DFT results

Task: estimate the PBEsol result for LaY5IrSe2 (Amm2).
Answer: DOS within ~0.2 eV of E_F 0.875 states/eV per atom

Task: estimate the HSE06 result for Ga6NSb5 (P3m1).
Answer: calculated bandgap 0.00 eV

Task: estimate the BEEF-vdW result for V3GaN (Cmcm).
Answer: DOS within ~0.2 eV of E_F 0.818 states/eV per atom

Task: estimate the WC result for Ir8Te5S7 (P1) (+2.4% biaxial strain in the (001) plane, other dimensions held).
Answer: calculated bandgap 0.00 eV

Task: estimate the MACE-MPA-0 (machine-learned potential) result for Mn2Al (I4/mmm).
Answer: softest optical mode frequency at q = 0 (negative if unstable) 156.4 cm-1

Task: estimate the SG4 result for ZrPd5Zn (P4/mmm).
Answer: atomic volume 15.8 Å^3/atom

Q: What does r2SCAN give for Ta4RhNi (I422)?
A: The elastic constant C33 is 413.6 GPa, the elastic constant C44 is 86.05 GPa, the Poisson's ratio (Hill) is 0.349, the isotropic aggregate V_P is 4.744 km s⁻¹, the v_t (polycrystal) is 2.282 km s⁻¹ and the elastic Debye temperature θ_D is 301.7 K.

Task: estimate the HSE06 result for 8H-zinc sulphide (-1.2% biaxial strain in the (11-20) plane).
Answer: calculated minimum direct band gap 3.355 eV, elastic strain energy 2.683 meV per atom and ⟨σ_∥⟩ (tension positive) -1.636 GPa
In experiments on unstrained ZnS (8H, P63mc), the band gap is 3.83 eV.

Task: estimate the LDA result for Sr5PbSe6 (P-31m).
Answer: calculated minimum direct band gap 2.558 eV

Task: estimate the HSE06 result for ZrTiNi2Si2 (R3m).
Answer: mass density 5.756 g cm⁻³, average nearest-neighbor distance 2.385 Å, unit-cell edge length a 3.987 Å, lattice constant c 19.65 Å and avg. NN distance at the Ni site (8 neighbors) 2.447 Å

Q: What does r2SCAN+rVV10 give for Co3CuSe4S4 (C2/m)?
A: The calculated bandgap is 0.00 eV.

Q: What does HSE06 give for Ba2AlNbO6 (barium aluminum niobate) (Fm-3m)?
A: The bulk modulus K is 176 GPa.

Q: What does rVV10 give for C24Cl16N2 (P21/c)?
A: The E_form is -0.07 eV/atom.

Task: estimate the r2SCAN result for Cs2PdSe2 (Immm).
Answer: effective mass of electrons 1.01 m0

Q: What does r2SCAN give for BaAgLiSe2 (Cmme) (remark: doubtful)?
A: The directionally averaged hole effective mass (harmonic mean) is 0.716 m0.

Q: What does GFN1-xTB (tight binding) give for Ga5N4P (I-4m2) (+0.5% biaxial strain in the (001) plane)?
A: The atomic volume is 14.9 Å^3/atom.